ωB97M-V/SMD//B3LYP-D4 run on TS3 (GaCl₂(H₂O)-SbH₂ + HBr, Ga–Sb cleavage path, GaSb cluster model, aq.), 3 further explicit waters, etchant at 1 mol/L, its parts already together, a path on which the metal first binds the new group; at this point: Ga-Sb breaks finished: Ga(central)–Sb(leaving) Wiberg index = 0.49, IAO-derived charge of the gallium center = 0.70 e, charge of the departing Sb atom in the intrinsic atomic orbital basis = 0.55 e
ωB97M-V/SMD//B3LYP-D4 run on intermediate IM2 in the attack of HBr on GaCl₂(H₂O)-SbH₂ (a molecular model of GaSb) leading to Ga–Sb cleavage in water, 3 further explicit waters, etchant at 1 mol/L, its parts already together, a path on which the metal first binds the new group; at this point: with the bond whole and a new group other than water on the metal finished: Ga(central)–Sb(leaving) Wiberg index = 0.79, IAO-derived charge of the gallium center = 0.55 e, charge of the departing Sb atom in the intrinsic atomic orbital basis = 0.75 e, Wiberg bond index (WBI) for the new Ga-Br bond = 0.88
ωB97M-V/SMD//B3LYP-D4 run on GaSb model cluster Ga(OH)₂(H₂O)-SbH₂ at the first transition state of its gallium–antimony bond cleavage by HCl in aqueous medium, 3 further explicit waters, etchant at 1 mol/L, its parts already together, a path on which the metal first binds the new group; at this point: Ga-Cl forms finished: Ga(central)–Sb(leaving) Wiberg index = 1.02, IAO-derived charge of the gallium center = 0.92 e, charge of the departing Sb atom in the intrinsic atomic orbital basis = 0.19 e, Wiberg bond index (WBI) for the incipient Ga–Cl bond = 0.20
ωB97M-V/SMD//B3LYP-D4 run on first transition state (TS1) for OH⁻ attack on Ga(OH)₂(H₂O)-SbH₂ (a cluster representing GaSb) leading to Ga–Sb bond rupture in water, 3 further explicit waters, etchant at 1 mol/L, hydrolysis; at this point: Ga-O forms and Ga-Sb breaks finished: Ga(central)–Sb(leaving) Wiberg index = 0.30, IAO-derived charge of the gallium center = 1.24 e, charge of the departing Sb atom in the intrinsic atomic orbital basis = -0.44 e, Wiberg bond index (WBI) for the incipient Ga–O bond = 0.40